| Compound | Space group | Case | Theory | Remark | E_f [eV] |
|---|---|---|---|---|---|
| ordered Mg0.75Hg0.25S | Cmmm | neutral Hg-on-S antisite (next to 2 Hg and 4 Mg), 32-atom cell, from the pure elements | GGA-PBEsol | - | 2.89 |
| In5RuLa | P4/mmm | neutral interstitial Ru, 28-atom cell, from the pure elements | optB88-vdW | doubtful: it includes the strain energy of another functional's geometry | 1.22 |
| TlLiNa2Cl6 | R3 | neutral vacancy on the Na sublattice (site 2 of 2), 40-atom cell, from the pure elements | r²SCAN | - | 5.52 |
| In3NiRh2Mg3 | P-62m | neutral Ni-on-Rh antisite, 27-atom cell, from the pure elements | GGA-PBEsol | - | 0.79 |
| Zn8Ni4Y | C2/m | neutral C at an interstitial site, 26-atom cell, from the pure elements | HSE06 | doubtful: it includes the strain energy of another functional's geometry | 2.27 |
| AlAg2 | P-62m | neutral Ag-on-Al antisite (site 2 of 2), 27-atom cell, Al-rich | GGA-PBEsol | doubtful | 0.06 |
| Mn4VTi3 | P4/mmm | neutral Mn-on-vanadium antisite, 32-atom cell, from the pure elements | GGA-PBEsol | - | 0.59 |
| Sn2BaGe2 | I4/mmm | neutral C at an interstitial site, 25-atom cell, from the pure elements | GGA-PBEsol | - | 2.66 |
| BaSrBiAt | R3m | neutral Ba-on-Sr antisite, 28-atom cell, from the pure elements | r²SCAN+D3(BJ) | - | -0.19 |
| AgRuO3 | Pmmm | neutral H at an interstitial site, 30-atom cell, from the pure elements | GGA-PBEsol | - | -0.20 |
| Ge5Si4C | Imm2 | neutral Si-on-Ge antisite (site 2 of 5), 50-atom cell, from the pure elements | PET-MAD-S 1.6 (machine-learned potential) | - | -0.10 |
| TaTiSr2O6 | Fm-3m | neutral vacancy on the Ti sublattice, 40-atom cell, from the pure elements | SevenNet-l3i5 (machine-learned potential) | - | 4.27 |
| Ga3Sc2YN6 | C2/m | neutral vacancy on the Ga sublattice (site 1 of 2), 36-atom cell, from the pure elements | r²SCAN | - | 5.91 |
| Pb5Mg2Se7 | P-1 | neutral interstitial Mg, 28-atom cell, from the pure elements | optB88-vdW | doubtful: it includes the strain energy of another functional's geometry | 1.00 |
| InGa3AsSb3 | R3m | neutral H interstitial, 32-atom cell, from the pure elements | r²SCAN+D4 | doubtful: it includes the strain energy of another functional's geometry | 1.11 |
| GaAl5P4As2 | Cm | neutral As vacancy (next to 2 Al and 2 Ga), 36-atom cell, from the pure elements | GGA-PBEsol | doubtful | 3.27 |
| Eu2SO6 | C2/c | neutral vacancy on the O sublattice (site 3 of 3), 36-atom cell, from the pure elements | HSE06 | doubtful: it includes the strain energy of another functional's geometry | 4.22 |
| Cu4Ca3 | R-3 | neutral N at an interstitial site, 28-atom cell, Cu-rich | HSE06 | doubtful: it includes the strain energy of another functional's geometry | -0.13 |
| V3ZrC4 | R-3m | neutral vacancy on the C sublattice (next to 3 V and 3 Zr), 32-atom cell, from the pure elements | HSE06 | doubtful: it includes the strain energy of another functional's geometry | 0.28 |
| Pt2IrCr | P4/mmm | neutral C at an interstitial site, 32-atom cell, from the pure elements | GGA-PBEsol | - | 1.63 |
| AgPdPtMg | Pmmm | neutral vacancy on the Mg sublattice, 32-atom cell, from the pure elements | r²SCAN | - | 3.13 |
| Ag7Te3Se | Cm | neutral vacancy on the Ag sublattice (site 5 of 5), 33-atom cell, from the pure elements | GGA-PBEsol | - | 0.26 |
| Ni4PdW | F-43m | neutral vacancy on the W sublattice, 24-atom cell, from the pure elements | r²SCAN+rVV10 | - | 3.10 |
| Zn2Ni9Sb | P4/mmm | neutral vacancy on the Zn sublattice, 48-atom cell, from the pure elements | r²SCAN+rVV10 | doubtful: it includes the strain energy of another functional's geometry | 2.62 |